First-principles data

* BaCdCO₃F₂ in No. 176: DFT-LDA theoretical E_g (direct) 3.467 eV
* indium sesquioxide in No. 194, at p = 4 GPa: DFT (PBEsol) theoretical energy gap 0.75 eV [experimental value: In2O3 (Ia-3) at ambient pressure: band gap = 2.8 eV (indirect)]
* Mo6GaSi in Pm-3: DFT (r2SCAN) enthalpy of formation -0.26 eV per atom
* fcc elemental silver, +0.75% isotropic strain within the (110) plane: hybrid DFT (HSE06) DOS near E_F (about ±0.2 eV) 0.234 states/eV per atom, mean Fermi velocity ⟨v_F⟩ 16.18 10⁵ m/s
* ScIrRhSi₂ in No. 119: DFT (PBEsol) DOS near E_F (about ±0.2 eV) 0.389 states/eV per atom, Voigt–Reuss–Hill shear modulus 91.27 GPa, Hill-averaged Young's modulus 235.8 GPa, elastic stiffness c11 302.5 GPa, elastic stiffness c12 148.8 GPa, elastic stiffness c13 117.0 GPa
* ruthenium tetraphosphide in No. 20: LAK m_e* 0.36 m_0
* YAgHfS₄ in No. 74: GW (G₀W₀@r²SCAN) theoretical E_g (direct) 1.758 eV
* Ga2Al2BP5 in R3m, +1.5% biaxial strain in the (10-10) plane: DFT (PBEsol) average volume per atom 18.9 Å^3/atom
* SrSn2Ge2 in P-3m1: DFT (r2SCAN) resistivity ρ at 300 K 34.0 uOhm cm
* HfWSi₂C₄ in No. 156: DFT (r2SCAN) average volume per atom 12.3 Å^3/atom
* HgZn₃S₃Te in No. 160: DFT-LDA (remark: doubtful: it includes the strain energy of another functional's geometry) enthalpy of formation -0.58 eV per atom
* NaAgF₂ in No. 11: GW (G₀W₀@HSE06) theoretical E_g (direct) 4.626 eV